Computed values

crystal; system; theory; remark; result
the reaction cyclo[C(CHCH3)CHCHCHCH]* + O* → cyclo[C(CHCH2)CHCHCHCH]* + OH* on Ir(111); -; harmonic transition-state theory on r2SCAN+rVV10//rev-vdW-DF2; "the same calculation in rev-vdW-DF2 missed its lab check on barriers; a lower path, on which other bonds change too, may exist"; "log10 of the site-normalized forward rate constant in s⁻¹ at unit coverages, 200 °C -3.6; log10 of the site-normalized forward rate constant in s⁻¹ at unit coverages, 300 °C -0.6; log10 of the site-normalized forward rate constant in s⁻¹ at unit coverages, 400 °C 1.5; log10 of the backward rate constant in site⁻¹ s⁻¹ at 300 °C and unit coverages 0.7"
reaction Mo(C6H6)* + O* → Mo* + cyclo[CH(O)CHCHCHCHCH]* on Mo(111); -; harmonic transition-state theory on r2SCAN+rVV10//rev-vdW-DF2; "the same calculation in rev-vdW-DF2 missed its lab check on barriers; the saddle is only one stage's, and another may be higher; DFT didn't follow the whole path"; "log10 of the site-normalized forward rate constant in s⁻¹ at unit coverages, 200 °C -7.3; log10 of the site-normalized forward rate constant in s⁻¹ at unit coverages, 300 °C -4.0; log10 of the site-normalized forward rate constant in s⁻¹ at unit coverages, 400 °C -1.7; log10 of the backward rate constant in site⁻¹ s⁻¹ at 300 °C and unit coverages 10.8"
*RhF₅ → *RhF₄ + *F over Rh(111); -; harmonic transition-state theory on r2SCAN+rVV10//rev-vdW-DF2; "the same calculation in rev-vdW-DF2 missed its lab check on barriers; the slab's lower magnetic state isn't used"; "log10(k1/s⁻¹), forward step, T = 200 °C 8.5; log10(k1/s⁻¹), forward step, T = 300 °C 9.4; log10(k1/s⁻¹), forward step, T = 400 °C 10.0; log10 of the backward rate constant in site⁻¹ s⁻¹ at 300 °C and unit coverages 1.5"
reaction W(cyclo[CCHCHCHCHCH])(C6H6)* → W(C6H6)* + cyclo[CCHCHCHCHCH]* on Si-terminated tetragonal WSi2(112); -; harmonic transition-state theory on optB88-vdW//rev-vdW-DF2; the same calculation in rev-vdW-DF2 missed its lab check on barriers; "log10(k1/s⁻¹), forward step, T = 200 °C 11.1; log10(k1/s⁻¹), forward step, T = 300 °C 11.5; log10(k1/s⁻¹), forward step, T = 400 °C 11.7; log10 of the backward rate constant in site⁻¹ s⁻¹ at 300 °C and unit coverages -2.2"
reaction MoCp(NH)* → Mo(Cp)* + NH* on Mo/N-terminated β-Mo2N(001); -; harmonic transition-state theory on optB88-vdW//rev-vdW-DF2; the same calculation in rev-vdW-DF2 missed its lab check on barriers; "log10(k1/s⁻¹), forward step, T = 200 °C 2.6; log10(k1/s⁻¹), forward step, T = 300 °C 4.5; log10(k1/s⁻¹), forward step, T = 400 °C 5.9; log10 of the backward rate constant in site⁻¹ s⁻¹ at 300 °C and unit coverages 8.4"
the reaction Ti(Cp)* → Ti(cyclo[CCHCHCHCH])* + H* on Si-terminated C54-TiSi2(111); -; harmonic transition-state theory on RPBE//rev-vdW-DF2; the barrier may be too low, as DFT didn't follow the whole path; "log10(k1/s⁻¹), forward step, T = 200 °C -8.7; log10(k1/s⁻¹), forward step, T = 300 °C -5.1; log10(k1/s⁻¹), forward step, T = 400 °C -2.5; log10 of the backward rate constant in site⁻¹ s⁻¹ at 300 °C and unit coverages 1.3"
the reaction IrCl(CO)2* → IrCl(CO)* + CO* on Al/Ir-terminated IrAl(110); -; harmonic transition-state theory on optB88-vdW//rev-vdW-DF2; "the same calculation in rev-vdW-DF2 missed its lab check on barriers; the barrier may be too low, as DFT didn't follow the whole path"; "log10(k1/s⁻¹), forward step, T = 200 °C 11.3; log10(k1/s⁻¹), forward step, T = 300 °C 11.5; log10(k1/s⁻¹), forward step, T = 400 °C 11.7; log10 of the backward rate constant in site⁻¹ s⁻¹ at 300 °C and unit coverages 4.9"
reaction Ru(cyclo[C(CH(CH3)2)CHCHC(CH2)CHCH])(tmm)* → Ru(tmm)* + cyclo[C(CH(CH3)2)CHCHC(CH2)CHCH]* on Ru(0001); tmm: trimethylenemethane; harmonic transition-state theory on optB88-vdW//rev-vdW-DF2; "the same calculation in rev-vdW-DF2 missed its lab check on barriers; close to its periodic image, so may depend on the cell's size; the barrier may be too low, as DFT didn't follow the whole path"; "log10(k1/s⁻¹), forward step, T = 200 °C 6.6; log10(k1/s⁻¹), forward step, T = 300 °C 7.5; log10(k1/s⁻¹), forward step, T = 400 °C 8.2; log10 of the backward rate constant in site⁻¹ s⁻¹ at 300 °C and unit coverages 5.5"
reaction Ti(cyclo[CCHCHCHCHCH])(C6H6)* → Ti(C6H6)* + cyclo[CCHCHCHCHCH]* on Al-terminated γ-TiAl(110); -; harmonic transition-state theory on r2SCAN+rVV10//rev-vdW-DF2; "the same calculation in rev-vdW-DF2 missed its lab check on barriers; the program warned about an electronic state; the slab's lower magnetic state isn't used"; "log10(k1/s⁻¹), forward step, T = 200 °C 10.4; log10(k1/s⁻¹), forward step, T = 300 °C 10.8; log10(k1/s⁻¹), forward step, T = 400 °C 11.1"
reaction Ti(N(CH3)2)2(NH2)Cl* → Ti(N(CH3)2)2Cl* + NH2* on N/Ti-terminated TiN(100); -; harmonic transition-state theory on optB88-vdW//rev-vdW-DF2; the same calculation in rev-vdW-DF2 missed its lab check on barriers; "log10(k1/s⁻¹), forward step, T = 200 °C -2.3; log10(k1/s⁻¹), forward step, T = 300 °C 0.5; log10(k1/s⁻¹), forward step, T = 400 °C 2.5; log10 of the backward rate constant in site⁻¹ s⁻¹ at 300 °C and unit coverages 10.3"
CHCHCHC + O → CCHCHC + OH reaction with all species adsorbed on Ni(111); -; harmonic transition-state theory on r2SCAN+rVV10//rev-vdW-DF2; the same calculation in rev-vdW-DF2 missed its lab check on barriers; "log10 of the site-normalized forward rate constant in s⁻¹ at unit coverages, 200 °C -0.8; log10 of the site-normalized forward rate constant in s⁻¹ at unit coverages, 300 °C 1.8; log10 of the site-normalized forward rate constant in s⁻¹ at unit coverages, 400 °C 3.6; log10 of the backward rate constant in site⁻¹ s⁻¹ at 300 °C and unit coverages 1.7"
CH₃C(CH₃)NC* dissociation to CH₃C(CH₂)NC* and H* on the Ni/Si-terminated NiSi(111) surface with 13.0 preadsorbed Si atoms per nm²; in-plane cell area 1.16 nm²; harmonic transition-state theory on rev-vdW-DF2; this method missed its lab check on clean surfaces' barriers; "log10(k1/s⁻¹), forward step, T = 200 °C 4.6; log10(k1/s⁻¹), forward step, T = 300 °C 5.9; log10(k1/s⁻¹), forward step, T = 400 °C 6.8"
reaction Al(C2H5)(EtCp)* → Al(C2H5)* + (EtCp)* on Al-terminated RuAl(100); -; harmonic transition-state theory on optB88-vdW//rev-vdW-DF2; the same calculation in rev-vdW-DF2 missed its lab check on barriers; "log10(k1/s⁻¹), forward step, T = 200 °C 7.2; log10(k1/s⁻¹), forward step, T = 300 °C 8.4; log10(k1/s⁻¹), forward step, T = 400 °C 9.3; log10 of the backward rate constant in site⁻¹ s⁻¹ at 300 °C and unit coverages 9.5"
reaction SiH2I2* → SiHI2* + H* on Si-terminated CoSi2(111) precovered with 4.0 (Cp) per nm²; in-plane cell area 1.49 nm²; harmonic transition-state theory on rev-vdW-DF2; this method missed its lab check on clean surfaces' barriers; "log10(k1/s⁻¹), forward step, T = 200 °C 4.4; log10(k1/s⁻¹), forward step, T = 300 °C 5.9; log10(k1/s⁻¹), forward step, T = 400 °C 6.9; common logarithm of the reaction probability per surface collision from the gas phase at 300 °C, layer blocking not included -6.4"
decomposition of CH₃O* into HCHO* and H* over the Mo/Si-terminated (110) facet of MoSi₂ in its tetragonal phase; -; harmonic transition-state theory on optB88-vdW//rev-vdW-DF2; the same calculation in rev-vdW-DF2 missed its lab check on barriers; "log10(k1/s⁻¹), forward step, T = 200 °C 1.1; log10(k1/s⁻¹), forward step, T = 300 °C 2.9; log10(k1/s⁻¹), forward step, T = 400 °C 4.2; log10 of the backward rate constant in site⁻¹ s⁻¹ at 300 °C and unit coverages 3.4"
SiH₃SiHSiH₃* → SiH₃SiH* + SiH₃* on Co/Si-terminated CoSi(100); -; harmonic transition-state theory on r2SCAN+rVV10//rev-vdW-DF2; "the same calculation in rev-vdW-DF2 missed its lab check on barriers; the slab's lower magnetic state isn't used"; "log10(k1/s⁻¹), forward step, T = 200 °C 2.3; log10(k1/s⁻¹), forward step, T = 300 °C 4.2; log10(k1/s⁻¹), forward step, T = 400 °C 5.5; log10 of the backward rate constant in site⁻¹ s⁻¹ at 300 °C and unit coverages 7.8"
the reaction COOH* → CO* + OH* on W(110); -; harmonic transition-state theory on rev-vdW-DF2; this method missed its lab check on barriers; "log10(k1/s⁻¹), forward step, T = 200 °C 9.3; log10(k1/s⁻¹), forward step, T = 300 °C 9.9; log10(k1/s⁻¹), forward step, T = 400 °C 10.4; log10 of the backward rate constant in site⁻¹ s⁻¹ at 300 °C and unit coverages -0.3"
dissociation of adsorbed RuO₂ into adsorbed RuO and adsorbed O on the Ru/Si-terminated (110) surface of CsCl-type RuSi; -; harmonic transition-state theory on RPBE//rev-vdW-DF2; "the surface itself rearranges; the barrier may be too low, as DFT didn't follow the whole path; the barrier may be far too high, as the path may not begin at the reactant's lowest pose"; "log10(k1/s⁻¹), forward step, T = 200 °C -1.0; log10(k1/s⁻¹), forward step, T = 300 °C 1.5; log10(k1/s⁻¹), forward step, T = 400 °C 3.3"
*CH₂NH → *CH₂N + *H over Co(0001); -; harmonic transition-state theory on optB88-vdW//rev-vdW-DF2; the same calculation in rev-vdW-DF2 missed its lab check on barriers; "log10(k1/s⁻¹), forward step, T = 200 °C 6.8; log10(k1/s⁻¹), forward step, T = 300 °C 7.9; log10(k1/s⁻¹), forward step, T = 400 °C 8.8; log10 of the backward rate constant in site⁻¹ s⁻¹ at 300 °C and unit coverages 2.8; log10 of the reactive sticking probability at 300 °C 0.0"